Simulation summary

r2SCAN+rVV10 predicts that a surface Al atom (bonded to 9 Al, and to Ge of the adsorbate; 0.2 Å above the adsorbate-free surface's top heavy atom) beside the adsorbed product of the step GeH4 → GeH3* + H* on clean Al(111) surface (surface concentration Γ = 0.91 nm⁻²) (remark: the product may have lower forms) has a d_min(Al–Al) of 2.80 Å, a longest Al–Al bond length of 3.02 Å and a length of the Al-Ge bond to the adsorbed species of 2.52 Å.
HSE predicts that La on Zr's site next to Si on Zr's site in monoclinic ZrO2 (space group P21/c) (charge 0, spin 1/2, about C1 symmetry, nucleus: Zr with 7 O at 2.08 to 2.27 Å, 2.27 Å from the atom with the most spin) (remark: a lower, rearranged state exists; the isotropic part lacks core polarization) has a ⁹¹Zr anisotropic hyperfine coupling constant b (A∥ = a + 2b) of -0.39 MHz.
PBEsol on HSE06 geometries gives a defect pair of Ti substituting for Hf and P substituting for Si in HfSiO4 (space group #141) (q = -3, S = 1, approximate C1 symmetry) a N↑ − N↓ summed over all Hf atoms of 0.10 electrons, a N↑ − N↓ summed over all O atoms of 0.27 electrons, a N↑ − N↓ summed over all P atoms of 0.02 electrons, a N↑ − N↓ summed over all Si atoms of 0.03 electrons and a N↑ − N↓ summed over all Ti atoms of 1.58 electrons.
ωB97M-V/SMD//B3LYP-D4 predicts that Si(GeH3)(OH)F–GeH3 + H2O (aqueous Si–Ge cleavage, SiGe cluster model) (in neat water with 3 additional explicit waters, associative route) (remark: this method missed its lab check) has a ΔG_PC relative to isolated reactants (T = 25 °C) of -86.8 kJ mol⁻¹.
HSE predicts that Sc on Hf's site next to Zr on Hf's site in monoclinic HfO2 (space group P21/c) (charge +1, spin 1, about C1 symmetry, nucleus: Sc with 7 O at 2.11 to 2.21 Å, part of the defect, 2.16 Å from the atom with the most spin) (remark: not checked against measurements; the sign means little, as η is near 1) has a C_Q(⁴⁵Sc) of 9.64 MHz and a quadrupole asymmetry parameter of 0.90.
r²SCAN gives a Si vacancy near the SiO2/Si0.75Ge0.25(110) interface (Si0.75Ge0.25 strained to Si) (in the Si0.75Ge0.25, 2.9 Å away from interface 1) (remark: one site in one model; shallow levels aren't counted; includes a wider rearrangement of the stack; its rebonding leaves an atom further out short of a bond) a charge state with minimum formation energy at the Si0.75Ge0.25 VBM of 0.00 e and a stable charge q at the Si0.75Ge0.25 conduction-band edge Fermi level position of -2 e.
HSE gives Fe substituting for Si in 3C-SiC (3C, Q = +2, S = 1, pseudo-T_d symmetry) (remark: may be spin-contaminated) a N↑ − N↓ summed over all C atoms of -0.97 electrons, a N↑ − N↓ summed over all Fe atoms of 2.83 electrons and a N↑ − N↓ summed over all Si atoms of 0.14 electrons.
r2SCAN ΔSCF on r2SCAN+rVV10 geometries predicts that a surface Ta atom (bonded to H and 10 Ta, and to 2 B of the adsorbate; level with the adsorbate-free surface's top heavy atom; one of 2 alike) beside reacted B2H6 (split into 2 × BH2 (on Ta) and 2 × H (on Ta)) on bare Ta(110) (coverage 0.81 per nm²) (remark: its lab check passed, but had no case like this; other products may be lower) has a Ta 4f7/2 core-level binding energy relative to E_F (calibrated against one experimental peak) of 21.93 eV, a Ta 4f7/2 chemical shift referenced to the substrate's own Ta 4f7/2 line of 0.37 eV, an initial-state contribution to the Ta 4f7/2 core-level shift relative to the substrate peak of 0.36 eV and a final-state term of ΔE_B(Ta 4f7/2) relative to the substrate peak of 0.01 eV.
PBEsol + non-self-consistent spin-orbit coupling on rescaled r2SCAN geometries predicts that a free-standing (110) slab, 1.14 nm thick, of WSi2 (space group #139) (slab of 5 atomic layers, ordered F adlayer (5.6 atoms/nm²) on the top surface, 300 K, transport along [1-10]) (remark: not checked against measurements; functionals differ widely on its moments) has a ballistic electrical conductance per unit width with a rigid -0.2 eV shift of the Fermi level of 5.24 G₀/nm, a ballistic electrical conductance per unit width with a rigid -0.1 eV shift of the Fermi level of 5.62 G₀/nm, a ballistic electrical conductance per unit width with a rigid +0.1 eV shift of the Fermi level of 5.26 G₀/nm and a ballistic electrical conductance per unit width with a rigid +0.2 eV shift of the Fermi level of 5.54 G₀/nm.
HSE06 on r2SCAN geometries gives a Zn atom (bonded to 4 O; 3.90 Å from the defect) at interstitial H (charge -1; as a hydroxyl; nearest metals Zn at 2.3 Å, Zn at 2.5 Å, Zn at 2.5 Å, Zn at 2.5 Å and In at 2.8 Å) in amorphous In-Zn oxide (In:Zn = 1:5) (remark: such values missed their lab check; a learned potential made the glass; it may ionize in a larger cell; metals trap two of the electrons, and in HSE06 such forms are almost never as stable as charge +1; includes a lasting rearrangement of the glass) a ⁶⁷Zn quadrupolar coupling constant C_Q of 15.6 MHz.
ωB97X-D3(BJ) gives gaseous VCl3(OSiMe3)⁻ (triplet, anion of: trichloro(trimethylsiloxo)vanadium) a minimum V–Cl distance between central atom and ligand of 2.258 Å, a longest V(center)–Cl(ligand) distance of 2.265 Å, an internuclear separation R(V–O) of 1.813 Å, a minimum bond angle θ(Cl–V–Cl) of 108 degrees, a largest angle subtended at V by two Cl atoms of 111 degrees and a smallest chlorine–vanadium–oxygen angle of 107 degrees.
r2SCAN on r2SCAN+rVV10 geometries gives an O atom (in O2; bonded to O, and to N of the surface) of reacted O2 (split into O (on N) and O (on Si)) on a-Si3N4 terminated by F (4.3 nm⁻²) and NH (4.3 nm⁻²) (surface concentration Γ = 0.86 nm⁻²) (remark: one small patch, and a learned potential made the glass; the surface is metastable, as it has a lower form; other products may be lower) a ground-state Bader charge of O of -0.25 e.
transition-state theory on HSE06-D3(BJ)//r2SCAN+rVV10 with a ωB97M-V cluster correction gives the reaction Ge-O-H* + AlMe3 → Ge-O-AlMe2* + CH4 (next cycle's ligand exchange; following O-H* + GeCl4 → O-GeCl3* + HCl and then O-GeCl3* + H2O → O-GeCl2(OH)* + HCl and then O-GeCl2(OH)* + H2O → O-GeCl(OH)2* + HCl and then O-GeCl(OH)2* + H2O → O-Ge(OH)3* + HCl; the grafted Ge is bonded to one O of the surface) on SiO2(101) (α-cristobalite, 4.9 single silanols/nm²) (1.63 nm² supercell) (remark: r2SCAN+rVV10 missed its lab check on barriers) a common logarithm of the reaction rate in s⁻¹ per open site under 1 Torr of reactant gas at 400 °C of 4.4, a base-10 log of the elementary-step rate constant, in s⁻¹, from the adsorbed initial state at 100 °C of 5.7, a base-10 log of the elementary-step rate constant, in s⁻¹, from the adsorbed initial state at 200 °C of 7.3, a base-10 log of the elementary-step rate constant, in s⁻¹, from the adsorbed initial state at 300 °C of 8.3 and a base-10 log of the elementary-step rate constant, in s⁻¹, from the adsorbed initial state at 400 °C of 9.0.
HISS predicts that near-interfacial O_i defect in an a-Al2O3/a-In3GaZn2O8 stack (3.6 Å into the amorphous Al2O3 from interface 1, bonded to 1 Al + 1 In + 1 O at charge +1, bonded to 3 Al at charge -2, Fermi level at the VBM of amorphous In3GaZn2O8, against O2 molecules) (remark: one site in one model; its depth differs with its charge; not checked against measurements) has a formation energy of the defect with charge q = +1 of 0.02 eV.
r²SCAN predicts that cleavage fracture on (100) planes in Cu3Sn (space group #59) (D0ₐ type, lattice setting b < c < a, cleaved between planes spaced 1.35 Å, mixed Cu-Sn termination on one face and pure Cu on the other) (remark: not checked against measurements) has a relaxed W_sep (1×1 cell, total for the two surfaces) of 2.32 J m⁻², a sum of the unrelaxed surface energies of the two cleavage faces (γ_1 + γ_2) of 2.67 J m⁻², a peak tensile stress in unrelaxed cleavage of 15.5 GPa, a displacement jump at peak traction of 0.6 Å and a rigid W_sep per broken bond of 0.28 eV.
r2SCAN ΔSCF on r2SCAN+rVV10 geometries predicts that a surface Ga atom (bonded to 3 O, and to C of the adsorbate; 0.1 Å above the adsorbate-free surface's top heavy atom; one of 2 alike) beside reacted AlEt3 (split into C4H10Al (on Ga and O) and C2H5 (on Ga)) on bare (010) face of beta-Ga2O3 (surface concentration Γ = 0.73 nm⁻²) (remark: its lab check passed, but had no case like this; the surface is metastable, as it has a lower form; other products may be lower) has a Ga 2p3/2 chemical shift referenced to the substrate's own Ga 2p3/2 line of -0.31 eV, an initial-state contribution to the Ga 2p3/2 core-level shift relative to the substrate peak of -0.13 eV and a final-state term of ΔE_B(Ga 2p3/2) relative to the substrate peak of -0.18 eV.